DFT results

We ran DFT-LDA on Nb2Mo3(100) (C2/m) (13.0-Å-thick slab) (remark: doubtful: it includes the strain energy of another functional's geometry) and found that its surface energy γ is 3.26 J/m2.
We ran SevenNet-0 (machine-learned potential) on Hg2Zn3SeTe4(010) (Imm2) (4.3-Å-thick slab) and found that its surface energy γ is 0.11 J/m2.
We ran DFT (PBE) on the (11-20) surface of WSiC2 (R3m) (6.2 Å film) and found that its surface energy γ is 1.93 J/m2.
We ran DFT (PBEsol) on monoclinic HfO2(001) (P2_1/c) (5.3-Å-thick slab) (remark: doubtful: it includes the strain energy of another functional's geometry) and found that its surface energy γ is 1.41 J/m2.
When the (0001) surface of Li3Ga2 (R-3m) (9.2 Å film) is calculated with revPBE, the surface energy γ is 1.58 J/m2.
When hexagonal LiO(11-20) (P6_3/mmc) (6.3-Å-thick slab) is calculated with DFT (PBE), the surface energy γ is 0.79 J/m2.
When MnP-type PtGe(010) (Pnma) (7.5-Å-thick slab) is calculated with DFT (PBE), the surface energy γ is 1.12 J/m2.
When Al3PSb2(100) (Imm2) (8.4-Å-thick slab) is calculated with LAK (remark: doubtful: it includes the strain energy of another functional's geometry), the surface energy γ is 0.70 J/m2.
We ran r2SCAN+rVV10 on chalcopyrite MgSiAs2(110) (I-42d) (4.2-Å-thick slab) (remark: doubtful: it includes the strain energy of another functional's geometry) and found that its surface energy γ is 0.74 J/m2.
We ran PET-MAD-S 1.6 (machine-learned potential) on the (11-20) surface of In2PAs (P3m1) (4.2 Å film) and found that its surface energy γ is 0.50 J/m2.
We ran CHGNet 0.3.0 (machine-learned potential) on the (010) surface of Sr2ZnWO6 (P21/c) (11.2 Å film) and found that its surface energy γ is 0.95 J/m2.
We ran DFT (PBE) on CuBiOTe(100) (P4/nmm) (4.1-Å-thick slab) and found that its surface energy γ is 0.24 J/m2.
When the (11-20) surface of CsNaF2 (R-3m) (7.6 Å film) is calculated with DFT (PBE), the surface energy γ is 0.06 J/m2.
When the (010) surface of PtNiGe2 (P21/m) (3.6 Å film) is calculated with DFT (PBE) (remark: doubtful: it includes the strain energy of another functional's geometry), the surface energy γ is 0.87 J/m2.
When CdBe4S3Se2(11-20) (R3m) (3.6-Å-thick slab) is calculated with DFT (PBEsol), the surface energy γ is 0.36 J/m2.
We ran DFT (PBE) on ordered Si1.5Ge0.5C(110) (C222_1) (13.7-Å-thick slab) and found that its surface energy γ is 1.18 J/m2.
We ran LDA (VWN) on TlIn(11-20) (R-3m) (7.0-Å-thick slab) (remark: doubtful: it includes the strain energy of another functional's geometry) and found that its surface energy γ is 0.50 J/m2.
When rock-salt ScS(110) (Fm-3m) (5.5-Å-thick slab) is calculated with DFT (r2SCAN), the surface energy γ is 1.10 J/m2.
When body-centered cubic Mo(110) (6.6-Å-thick slab) is calculated with DFT (PBEsol) (remark: doubtful: it includes the strain energy of another functional's geometry), the surface energy γ is 3.25 J/m2. In the lab, Mo (bcc, Im-3m) shows a mean surface energy of 2.2 J/m².
When Fe2O3(10-11) (R-3c) (7.8-Å-thick slab) is calculated with vdW-DF-C09 (remark: doubtful: it includes the strain energy of another functional's geometry), the surface energy γ is 2.08 J/m2. Measurements on Fe2O3 (haematite, R-3c) find a mean surface energy of 1.357 J/m² (surface free energy in vacuo).
When InGaPSb(11-20) (P3m1) (6.3-Å-thick slab) is calculated with DFT (r2SCAN) (remark: doubtful: it includes the strain energy of another functional's geometry), the surface energy γ is 0.34 J/m2.
When the (001) surface plane of Na2SO4 (V) (9.4-Å-thick slab) is calculated with DFT (PBE), the surface energy γ is 0.29 J/m2.
When CaMnFeP2(100) (I-4m2) (5.7-Å-thick slab) is calculated with DFT (PBE) (remark: doubtful: it includes the strain energy of another functional's geometry), the surface energy γ is 2.03 J/m2.
We ran DFT (PBE) on the (11-20) surface of HfNbC2 (P-6m2) (8.0 Å film) and found that its surface energy γ is 3.30 J/m2.